DFT results

Crystal	System	Theory	Remark	Result
F occupying the oxygen site in amorphous 2:3:1 In-Ga-Zn oxide	on a threefold O site with Ga (1.86, 1.87 Å) and In (2.30 Å) neighbors in the defect-free host, Fermi energy at the conduction band edge, with respect to ½F₂ and ½O₂	HISS	a learned potential made the glass; not checked against measurements; one site in one model	E^f (q = +1) -0.28 eV; E^f (q = -1) 0.23 eV
Nb on W's site beside a vacancy of S in free-standing monolayer 2H-WS2	-	rev-vdW-DF2	such values missed their lab check	(0/1-) level relative to the valence band maximum 0.49 eV; (0/1-) level's depth below the conduction band minimum 1.37 eV; absolute (0/-1) transition level (vacuum level = 0) -5.44 eV
chlorine substituted for tungsten at the (103)[010] symmetrical tilt grain boundary in C11b-structured WSi₂	A = 1.00 nm² per solute	r2SCAN meta-GGA	not checked against measurements	energy of the solute at its most stable segregation site minus that on a substitutional site in bulk WSi₂ -1.32 eV
Au_5 cluster adsorbed on Mo(110)	lowest-lying isomer found, unreacted with the support	r2SCAN+rVV10	this method missed its lab check; a larger cell may hold a lower, longer shape	single-atom removal energy, referenced to an isolated adatom on the surface 0.14 eV
amorphous phase of In-Ga-Zn-O with 4:2:3 cation stoichiometry	O atom (bonded to 2 In and 2 Zn at 2.02 to 2.21 Å), pristine structure from quench run 3	r2SCAN meta-GGA	such values missed their lab check; a learned potential made the glass	¹⁷O quadrupolar coupling constant C_Q 1.58 MHz; η (EFG) 0.62
gas-phase dissociative electron attachment e⁻ + MoEtCl → MoCl⁻ + C2H5	-	ωB97M-V//ωB97X-D3(BJ)	not checked against measurements; a ground state's spin is unsure	thermochemical threshold at 0 K 1.34 eV
Sn(NMe2)4 adsorbed on α-cristobalite SiO2(101) with 2.4 OSiMe3 and 2.4 OH per nm²	coverage 0.61 per nm², intact	ωB97M-V//r2SCAN+rVV10	not checked against measurements; one of several forms of this termination; at best metastable, as a reacted form is lower in r2SCAN+rVV10	adsorption energy E_ads (negative = exothermic) -0.97 eV
H-passivated Si₀.₅Ge₀.₅(100)-2×1 surface with one H atom per dimer atom	band of the rock of CH3 bonded to Si (mixed with the antisymmetric Si-C stretch of CH3 bonded to Si; the 3rd highest in wavenumber of 3 such; 3 modes per cell) at the reacting site after the step Si-H* + SiMe3(NMe2) → Si-SiMe3* + HNMe2, 1.2 nm² supercell	rev-vdW-DF2	one random arrangement of the alloy; the product may have lower forms	intensity-weighted mean harmonic frequency 676 cm^-1
amorphous Ta2O5 with 4.7 OH per nm²	bis(ethylcyclopentadienyl)ruthenium adsorbed on a full inhibitor layer of butanethiol (bound by BuSH + OH* → C4H9S* + H2O; 3.1 per nm²), 1.27 nm² cell	transition-state theory on rev-vdW-DF2//r2SCAN+rVV10	not checked against measurements; one patch of a glass that a learned potential made; the slab has a lower form; with estimated vibrations	Arrhenius activation energy for molecular desorption (250 °C) 0.60 eV; base-10 logarithm of the rate constant for desorption of the intact molecule in s⁻¹ at 150 °C 11.1; base-10 logarithm of the rate constant for desorption of the intact molecule in s⁻¹ at 250 °C 12.5
amorphous In-Ga-Zn oxide (In:Ga:Zn = 3:1:2)	Ga atom (bonded to 4 O; 2.29 Å from the defect) at an O vacancy (charge +2; the missing O was bonded to 1 In, 2 Ga and 1 Zn; nearest metals Zn at 2.0 Å, In at 2.1 Å, Ga at 2.2 Å, Ga at 2.3 Å and In at 3.7 Å)	r2SCAN meta-GGA	not checked against measurements; a learned potential made the glass; includes a lasting rearrangement of the glass; without the cell's charged background, about 0.2 eV higher per unit of positive charge; with the core hole its sign may differ	Ga 1s XPS binding energy shift (initial-state approximation) referenced to the mean of all Ga sites in the defect-free film 0.05 eV; defect-induced initial-state shift in the Ga 1s binding energy of the same atom 0.27 eV
NH₂/NH-terminated amorphous Si₃N₄ (4.3 NH₂/nm², 4.3 NH/nm²)	reaction [CH3O3S]* + Ru(tmm)(CO)3 → [CH3O3S]Ru(tmm)(CO)2* + CO (Ru(tmm)(CO)3 = tricarbonyl(trimethylenemethane)ruthenium) at a full inhibitor layer of methanesulfonic acid (bound by MeSO3H + NH2* → CH3SO3* + NH3; 3.4 per nm²), less one molecule per cell,, surface cell area 1.16 nm², p = 10 Pa	transition-state theory on HSE06-D3(BJ)//r2SCAN+rVV10	not checked against measurements; an unconfirmed saddle; its edge-sharing tetrahedra may be unusually reactive; one patch of a glass that a learned potential made; the slab has a lower form; with estimated vibrations	common logarithm of the net per-site reaction rate in s⁻¹ at 150 °C, competition from other reactions ignored -15.5; common logarithm of the net per-site reaction rate in s⁻¹ at 250 °C, competition from other reactions ignored -12.6; common logarithm of the net per-site reaction rate in s⁻¹ at 350 °C, competition from other reactions ignored -10.6
a-InGaZnO₄ (low density, 4.75 g/cc)	Ga atom (bonded to 4 O at 1.82 to 1.88 Å) (the 3rd highest in coupling of 3 such), pristine structure from quench run 2	r2SCAN with semicore states	such values missed their lab check; a learned potential made the glass	⁷¹Ga quadrupolar coupling constant C_Q -9.9 MHz